| formula | symmetry | system | theory | remark | result |
|---|---|---|---|---|---|
| Ta-Mo-Ru-Pt compound TaMoRu3Pt3 | P-6m2, hexagonal | Co at the Pt position, 1 out of 9 | DFT (LDA) | doubtful: it includes the strain energy of another functional's geometry | substitutional energy 0.50 eV |
| lead tin sulfide (PbSn3S4) | Pm, monoclinic | Cl at the S position (site 3 of 4), 1 out of 16 | mBEEF | doubtful: it includes the strain energy of another functional's geometry | substitutional energy 0.05 eV |
| BaFeSi3 | I4mm | (100) surface, 8.5 Å film | DFT (PBEsol) | - | surface energy γ 0.94 J/m2 |
| hafnium vanadium tin sulfide (HfVSnS6) | Cm, monoclinic | 2D slab, layer number N = 1 | N12 | - | net spin moment 0.11 Bohr magnetons per atom |
| Ni-Pt-Cu compound NiPtCu12 | P-1, triclinic | - | r2SCAN+rVV10 | doubtful: it includes the strain energy of another functional's geometry | alloy formation enthalpy from the C2/m parent compounds NiCu6 and PtCu6 -5.693 meV per atom |
| delta′-dititanium nitride | - | W at the Ti position, 1 out of 20 | DFT (r2SCAN) | - | substitutional energy 1.79 eV |
| Ag-Au-Cu-Sn compound Ag5Au3CuSn2 | Cm, monoclinic | - | DFT (r2SCAN) | - | average volume per atom 18.8 Å³ per atom |
| Al5P2Sb3 | Imm2 | - | DFT (PBEsol) | - | hole effective mass (harmonic mean over directions) 0.316 m_e |
| alpha-BiSeO3Cl | - | Te at the Se position, 1 out of 4 | r2SCAN+D3(BJ) | doubtful: it includes the strain energy of another functional's geometry | substitutional energy -0.72 eV |
| Ge5Si | R32, rhombohedral | P at the Si position, 1 out of 8 | DFT (r2SCAN) | - | lattice constant a 6.877 Å; cell length c 19.61 Å; average nearest-neighbor distance at the 4-coordinate dopant site 2.406 Å; relative change in volume per atom 0.192 % |
| Na2TlAs | P21/m | (010) surface, 9.1 Å film | r2SCAN+D4 | - | calculated bandgap energy 0.44 eV |
| W-Ru-Zn compound WRu2Zn | P4/mmm, tetragonal | - | r2SCAN+D3(BJ)-ATM | - | density of states N(E) averaged over approximately EF ± 0.2 eV 0.481 states/eV per atom; avg. Fermi velocity vF 4.100 10⁵ m/s |
| TeP2O6F2 | P-3 | sheet, 1 layer | r2SCAN+rVV10 | - | electron affinity 3.01 eV |
| potassium ferrite | I-42d, tetragonal | Co at the Fe position, 1 out of 8 | r2SCAN+rVV10 | - | net μ_spin per cell 1 Bohr magnetons; largest local magnetic moment (spin contribution) 3.650 Bohr magnetons |
| double perovskite La2ZnIrO6 | - | (010) slab, 11.5 Å slab | HSE12s | doubtful: this k-mesh is coarse for a metal | E_vac − E_VBM 5.60 eV |
| Au3Ag7Zn | P3 | neutral Zn-on-Ag antisite (next to 9 Ag and 3 Au), 33-atom cell, from the pure elements | DFT (r2SCAN) | - | formation energy E_f -0.18 eV |
| Mg-La-Y-Co compound MgLa2YCo | P4/mmm, tetragonal | - | hybrid DFT (HSE06) | - | density of states N(E) averaged over approximately EF ± 0.4 eV 0.977 states/eV per atom |
| Ta-Nb-Ga compound TaNbGa | Fmm2, orthorhombic | - | DFT (r2SCAN) | - | density of states N(E) averaged over approximately EF ± 0.4 eV 0.793 states/eV per atom; alloy formation enthalpy from the I4/mmm parent compounds Nb2Ga and Ta2Ga -0.252 meV per atom |
| palladium platinum germanide (Pd3PtGe2) | C2/c, monoclinic | - | DFT (PBEsol) | doubtful: it relaxed to a cell whose proportions differ from the given one's by over 8%; without LO-TO splitting | highest-frequency Γ mode without LO–TO splitting 278 cm^-1 |
| Ti4Mo2CoNi | I4/mmm | - | hybrid DFT (HSE06) | - | calculated bandgap energy 0.00 eV |
| Hf5ZrCO2 | Cm, monoclinic | - | DFT (r2SCAN) | - | calculated bandgap energy 0.00 eV |
| niobium tungsten titanium oxide (Nb2WTiO8) | Cmmm, orthorhombic | (010) slab, 6.9 Å slab | PET-OMat-S (machine-learned potential) | - | surface energy γ 0.65 J/m2 |
| Hf8Ni4As3P | Cm, monoclinic | - | r2SCAN+rVV10 | - | calculated bandgap energy 0.00 eV |
| indium gallium arsenide (In6GaAs7) | I-4m2, tetragonal | neutral As vacancy (site 2 of 4), 28-site supercell, all Δμ = 0 relative to the elemental phases | DFT (r2SCAN) | - | formation energy E_f 2.82 eV |
| calcium zirconium phosphide (CaZrP2) | R3m, rhombohedral | (11-20) slab, 5.7 Å slab | SOGGA | - | E_vac − E_VBM 3.94 eV |
| ruthenium rhodium aluminum silicide (RuRhAlSi) | F-43m, cubic | neutral Ru on the Al site, 32-site supercell, all Δμ = 0 relative to the elemental phases | DFT (PBEsol) | - | formation energy E_f 3.47 eV |
| rhenium ditelluride | - | neutral Te vacancy (site 2 of 4) in a sheet, 36 atoms/cell | hybrid DFT (HSE06) | - | calculated widest band gap in the vicinity of the Fermi level 0.825 eV; calculated E_gap (HOMO-LUMO) 0.825 eV |
| barium rhodium germanide (BaRh2Ge2) | I4/mmm, tetragonal | (101) slab, 3.9 Å slab | DFT (r2SCAN) | doubtful | density of states N(E) averaged over approximately EF ± 0.2 eV 0.576 states/eV per atom |
| A15 V3Rh | - | - | DFT (r2SCAN) | - | density of states N(E) averaged over approximately EF ± 0.4 eV 0.866 states/eV per atom |
| SbBO3 | - | Ti substituting for Sb in a sheet, 1 in 6 | DFT (r2SCAN) | doubtful | E_vac − E_VBM 4.13 eV |
| strontium magnesium tin silicide (SrMg2SnSi) | I4mm, tetragonal | (100) slab, 9.2 Å slab | DFT (r2SCAN) | - | mean nearest-neighbor separation 2.822 Å; distance between the top and bottom atomic planes of the slab 7.117 Å; separation of the closest pair of atoms 2.611 Å |
| yttrium sulfide (Y5S7) | C2/m, monoclinic | neutral native S interstitial, 36 atoms/cell | r2SCAN+rVV10 | - | density of states N(E) averaged over approximately EF ± 0.4 eV 0.091 states/eV per atom |